First-principles data

crystal  case  functional  remark  E_m (hop into adjacent Ru vacancy) [eV]
Mg substituted at the Ru position in non-crystalline Ru72B28  average over sites  PBEsol on r2SCAN geometries  not checked against measurements; a learned potential made the glass; only 1 site gave a value; sites were chosen for an easy hop of the host's atom  0.24